Computed values

- LiGa₃ intermetallic (Pm3̄m), (111)-oriented surface, 7.0 Å thin film: vdW-DF-cx (remark: doubtful: it includes the strain energy of another functional's geometry) surface energy 0.68 J/m2